Computed values

Crystal; Space group; Case; Method; Remark; Result
intermetallic NbAu3; Pmmn; -; HSE06; -; "electronic density of states near the Fermi level (within about 0.2 eV) 0.235 states/eV per atom; Hill shear modulus 66.74 GPa; VRH-averaged elastic modulus E 178.8 GPa; Poisson's ratio from the Hill-averaged bulk and shear moduli 0.340; polycrystalline P-wave velocity 4.084 km s⁻¹; polycrystalline transverse sound velocity 2.013 km s⁻¹"
Ni5GaP (nickel gallium phosphide); P4/mmm; biaxially strained by +2% in the (100) plane, cell otherwise fixed; r2SCAN; -; "electronic density of states near the Fermi level (within about 0.2 eV) 0.185 states/eV per atom; strain energy Es 12.36 meV per atom; mean in-plane stress σ∥ (positive = tensile) 8.316 GPa"
ordered Zr0.25Ti0.75Si0.75Ge0.25; Pm; [100]–[010] shear strain: +5.4%; HSE06; -; electronic density of states near the Fermi level (within about 0.2 eV) 0.255 states/eV per atom
LaFeSi (lanthanum iron silicide); P4/nmm; +1.5% biaxial strain parallel to (100); LDA; -; electronic density of states near the Fermi level (within about 0.2 eV) 0.920 states/eV per atom
NbMo5N3 (niobium molybdenum nitride); P3m1; -; r2SCAN; -; electronic density of states near the Fermi level (within about 0.2 eV) 0.519 states/eV per atom
cobalt disilicide (CoSi2); C2/m; constrained to the CoGe2 lattice; HSE06; -; electronic density of states near the Fermi level (within about 0.2 eV) 0.322 states/eV per atom
intermetallic Au3In2; P-3m1; +1.6% biaxial strain parallel to (10-10); HSE06; -; "electronic density of states near the Fermi level (within about 0.2 eV) 0.230 states/eV per atom; strain energy Es 0.119 meV per atom; mean in-plane stress σ∥ (positive = tensile) 0.254 GPa"
intermetallic PtAgIr6; P4/mmm; -; LDA; -; electronic density of states near the Fermi level (within about 0.2 eV) 1.524 states/eV per atom
SrRh2SiGe; I4mm; -; PBEsol; -; "electronic density of states near the Fermi level (within about 0.2 eV) 0.314 states/eV per atom; Hill shear modulus 69.44 GPa; VRH-averaged elastic modulus E 169.8 GPa; energy relative to the Cm phase -3.76 meV per atom; Poisson's ratio from the Hill-averaged bulk and shear moduli 0.223; polycrystalline P-wave velocity 5.169 km s⁻¹"
intermetallic Sr2NiAuAl4; Amm2; -2% biaxial strain parallel to (001); r2SCAN; -; "electronic density of states near the Fermi level (within about 0.2 eV) 0.443 states/eV per atom; mean in-plane stress σ∥ (positive = tensile) -3.245 GPa"
Sr2CoSbO6; I4/m; -; LDA; not the ground state; "electronic density of states near the Fermi level (within about 0.2 eV) 0.436 states/eV per atom; spin polarization around the Fermi energy -25.97 %; highest spin magnetic moment among all atomic sites 0.208 μ_B"
intermetallic Au2AgCu2In; P-6m2; -; LDA; -; electronic density of states near the Fermi level (within about 0.2 eV) 0.301 states/eV per atom
Y2WMoSi2C; Cm; uniaxial [001] strain of -1%; LDA; -; electronic density of states near the Fermi level (within about 0.2 eV) 0.278 states/eV per atom
intermetallic TaMnPd6; P4/mmm; -; PBEsol; -; "electronic density of states near the Fermi level (within about 0.2 eV) 0.351 states/eV per atom; spin polarization around the Fermi energy 31.87 %; highest spin magnetic moment among all atomic sites 3.941 μ_B; μ_orb of the most magnetic element 0.018 μ_B; Hill shear modulus 94.63 GPa; VRH-averaged elastic modulus E 246.3 GPa"
intermetallic BaAgIn6; P4/mmm; -; WC; -; electronic density of states near the Fermi level (within about 0.2 eV) 0.285 states/eV per atom
intermetallic PdPt4; C2/m; uniaxial [010] strain of +1%; r2SCAN; -; "electronic density of states near the Fermi level (within about 0.2 eV) 1.791 states/eV per atom; strain energy Es 0.718 meV per atom; uniaxial tensile stress (negative in compression) 1.324 GPa"
intermetallic Ti3Nb3Pt2; Pmm2; -; AM05; -; electronic density of states near the Fermi level (within about 0.2 eV) 0.705 states/eV per atom
HfNbGaC (hafnium niobium gallium carbide); Pm; -; MVS; -; electronic density of states near the Fermi level (within about 0.2 eV) 0.376 states/eV per atom
HfPdAg; I4mm; -; vdW-DF2; -; "electronic density of states near the Fermi level (within about 0.2 eV) 0.462 states/eV per atom; mean magnitude of the group velocity on the Fermi surface 4.769 10⁵ m/s"
intermetallic ZrVW; Imma; -; PBEsol; -; electronic density of states near the Fermi level (within about 0.2 eV) 1.168 states/eV per atom
ordered Ga0.5Al0.5Ni; Fm-3m; -; LDA (VWN); -; "electronic density of states near the Fermi level (within about 0.2 eV) 0.422 states/eV per atom; mean magnitude of the group velocity on the Fermi surface 7.227 10⁵ m/s"
HgPb2SnTe4 (mercury lead tin telluride); P2/m; -; MS-B86bl; -; electronic density of states near the Fermi level (within about 0.2 eV) 0.265 states/eV per atom
intermetallic Fe5Co2Pt; R3m; -; PBEsol; -; "electronic density of states near the Fermi level (within about 0.2 eV) 0.893 states/eV per atom; spin polarization around the Fermi energy -58.74 %; highest spin magnetic moment among all atomic sites 2.742 μ_B"
intermetallic La4NiPt3Sn2; Cm; -; r2SCAN; -; electronic density of states near the Fermi level (within about 0.2 eV) 0.659 states/eV per atom
intermetallic VMo3; Fm-3m; -; LDA; -; "electronic density of states near the Fermi level (within about 0.2 eV) 0.546 states/eV per atom; mean magnitude of the group velocity on the Fermi surface 6.372 10⁵ m/s"
intermetallic RuPt2NiAl4; Cmmm; -1% biaxial strain parallel to (010); PBEsol; -; "electronic density of states near the Fermi level (within about 0.2 eV) 0.300 states/eV per atom; strain energy Es 1.565 meV per atom; mean in-plane stress σ∥ (positive = tensile) -2.069 GPa"
intermetallic InAl2; P-3m1; biaxially strained by -3% in the (0001) plane, cell otherwise fixed; PBEsol; -; "electronic density of states near the Fermi level (within about 0.2 eV) 0.404 states/eV per atom; mean magnitude of the group velocity on the Fermi surface 12.94 10⁵ m/s; strain energy Es 20.26 meV per atom; mean in-plane stress σ∥ (positive = tensile) -5.773 GPa"
intermetallic YNiIn; P-62m; -; LAK; -; electronic density of states near the Fermi level (within about 0.2 eV) 0.737 states/eV per atom
intermetallic Y2Pt4ZnPb3; P-4m2; -; SCAN; -; electronic density of states near the Fermi level (within about 0.2 eV) 0.439 states/eV per atom
Mn3Ge (manganese germanide); Pm-3m; -; PBEsol; -; "electronic density of states near the Fermi level (within about 0.2 eV) 1.121 states/eV per atom; mean magnitude of the group velocity on the Fermi surface 1.905 10⁵ m/s; spin polarization around the Fermi energy 61.97 %; Hill shear modulus 68.25 GPa; VRH-averaged elastic modulus E 185.3 GPa; stiffness matrix element C11 245.4 GPa"
MnP-type ruthenium monophosphide; -; at 4 GPa; optB88-vdW; -; electronic density of states near the Fermi level (within about 0.2 eV) 0.543 states/eV per atom
intermetallic Nb6AgPd3; Amm2; -; HSE06; -; electronic density of states near the Fermi level (within about 0.2 eV) 0.544 states/eV per atom